DFT results

Q: What does PBEsol give for rhombohedral NiCu₄ (R-3m, rhombohedral)?
A: The density of states N(E) averaged over approximately EF ± 0.2 eV is 0.473 states/eV per atom.

Task: estimate the PBE result for cubic nickel beryllide (Pm-3m, cubic).
Answer: density of states N(E) averaged over approximately EF ± 0.2 eV 0.499 states/eV per atom and mean Fermi velocity ⟨vF⟩ 4.503 10⁵ m/s

Q: What does LDA give for hexagonal CaPbH₄ (P-6m2, hexagonal)?
A: The density of states N(E) averaged over approximately EF ± 0.2 eV is 0.059 states/eV per atom.

Task: estimate the PBEsol result for SiC (Pmma).
Answer: density of states N(E) averaged over approximately EF ± 0.2 eV 0.188 states/eV per atom

Q: What does r2SCAN+rVV10 give for Li4NbO4 (I4/m) (at 12 GPa)?
A: The density of states N(E) averaged over approximately EF ± 0.2 eV is 0.026 states/eV per atom.

Q: What does LDA give for cubic AuCd₃ (Pm-3m, cubic) (-1.6% (001) biaxial strain)?
A: The density of states N(E) averaged over approximately EF ± 0.2 eV is 0.289 states/eV per atom.

Q: What does PBEsol give for cubic LiZnAuSn (F-43m, cubic) (under 3 GPa pressure)?
A: The density of states N(E) averaged over approximately EF ± 0.2 eV is 0.224 states/eV per atom and the mean Fermi velocity ⟨vF⟩ is 10.78 10⁵ m/s.

Q: What does PBEsol give for TiVO4 (I-4m2) (+1.2% biaxial strain in the (110) plane)?
A: The density of states N(E) averaged over approximately EF ± 0.2 eV is 0.527 states/eV per atom, the spin polarization ratio near the Fermi energy is 90.55 %, the largest on-site spin moment is 0.745 μ_B, the energy relative to the unstrained structure is 1.983 meV/atom and the average of the two in-plane principal stresses (tension taken as positive) is 2.416 GPa.

Q: What does PBEsol give for B19 MoIr (uniaxially strained by -2% along [010])?
A: The density of states N(E) averaged over approximately EF ± 0.2 eV is 0.681 states/eV per atom, the mean Fermi velocity ⟨vF⟩ is 5.732 10⁵ m/s, the energy relative to the unstrained structure is 11.60 meV/atom and the longitudinal stress in uniaxial tension (+) or compression (−) is -13.22 GPa.

Q: What does AM05 give for rocksalt yttrium arsenide?
A: The density of states N(E) averaged over approximately EF ± 0.2 eV is 0.119 states/eV per atom, the polycrystalline shear modulus in the Voigt-Reuss-Hill approximation is 53.13 GPa, the Hill-averaged Young's modulus is 130.8 GPa, the second-order elastic constant C11 is 196.5 GPa, the second-order elastic constant C12 is 23.46 GPa and the second-order elastic constant C44 is 37.90 GPa.

Task: estimate the PBEsol result for WC-type tungsten mononitride.
Answer: density of states N(E) averaged over approximately EF ± 0.2 eV 0.496 states/eV per atom and mean Fermi velocity ⟨vF⟩ 7.239 10⁵ m/s

Q: What does vdW-DF-cx give for Mg2PbP2 (P-4m2)?
A: The density of states N(E) averaged over approximately EF ± 0.2 eV is 0.431 states/eV per atom.

Q: What does PBEsol give for trigonal Al₂Cu (P-3m1, trigonal)?
A: The density of states N(E) averaged over approximately EF ± 0.2 eV is 0.245 states/eV per atom and the mean Fermi velocity ⟨vF⟩ is 10.07 10⁵ m/s.

Q: What does PBEsol give for rhombohedral InGaNSb (R3m, rhombohedral) (remark: doubtful)?
A: The density of states N(E) averaged over approximately EF ± 0.2 eV is 0.177 states/eV per atom.

Task: estimate the SCAN result for cubic SrNbO₃ (uniaxially strained by +2.4% along [111]) (remark: doubtful).
Answer: density of states N(E) averaged over approximately EF ± 0.2 eV 0.241 states/eV per atom

Task: estimate the PBE result for cubic FeCoPd₂ (Fm-3m, cubic) (using the FeCoMn₂ cell parameters).
Answer: density of states N(E) averaged over approximately EF ± 0.2 eV 1.363 states/eV per atom, mean Fermi velocity ⟨vF⟩ 2.617 10⁵ m/s, spin polarization ratio near the Fermi energy -60.65 % and largest on-site spin moment 2.761 μ_B

Q: What does LDA+SOC give for C15 ZrV₂ (Fd-3m, cubic) (ε_biax = -3.6% in the (001) plane, all other strains zero)?
A: The density of states N(E) averaged over approximately EF ± 0.2 eV is 1.674 states/eV per atom.

Q: What does PW91 give for trigonal platinum ditelluride (P-3m1, trigonal)?
A: The density of states N(E) averaged over approximately EF ± 0.2 eV is 0.434 states/eV per atom.

Q: What does r2SCAN give for trigonal W₂Cr (P-3m1, trigonal)?
A: The density of states N(E) averaged over approximately EF ± 0.2 eV is 0.802 states/eV per atom.

Q: What does PBE give for AlB2-type niobium diboride (P6/mmm, hexagonal) (uniaxially strained by +1% along [1-100])?
A: The density of states N(E) averaged over approximately EF ± 0.2 eV is 0.339 states/eV per atom, the mean Fermi velocity ⟨vF⟩ is 8.129 10⁵ m/s, the energy relative to the unstrained structure is 1.496 meV/atom and the longitudinal stress in uniaxial tension (+) or compression (−) is 5.007 GPa.

Q: What does PBEsol give for orthorhombic LiYAgP₂ (Pmmm, orthorhombic) (uniaxial ε_[010] = +2%, ε⊥ = 0)?
A: The density of states N(E) averaged over approximately EF ± 0.2 eV is 0.377 states/eV per atom, the energy relative to the unstrained structure is 3.245 meV/atom and the longitudinal stress in uniaxial tension (+) or compression (−) is 3.297 GPa.

Task: estimate the LDA result for monoclinic OsIrSe₄ (P2/m, monoclinic) (under 3 GPa pressure).
Answer: density of states N(E) averaged over approximately EF ± 0.2 eV 0.957 states/eV per atom

Task: estimate the PBE+D3(BJ) result for Na3N (P6/mmm) (+1.12% shear strain between [0001] and [1-100]) (remark: doubtful).
Answer: density of states N(E) averaged over approximately EF ± 0.2 eV 0.089 states/eV per atom

Q: What does r2SCAN give for cubic LiRhZn₂ (Fm-3m, cubic)?
A: The density of states N(E) averaged over approximately EF ± 0.2 eV is 0.295 states/eV per atom, the mean Fermi velocity ⟨vF⟩ is 9.169 10⁵ m/s, the polycrystalline shear modulus in the Voigt-Reuss-Hill approximation is 39.63 GPa, the Hill-averaged Young's modulus is 106.8 GPa, the second-order elastic constant C11 is 133.2 GPa and the second-order elastic constant C12 is 108.5 GPa.